Calculated properties

Task: estimate the r²SCAN result for germanium(IV) selenide (space group Fdd2).
Answer: ε_elec from r2SCAN 5.86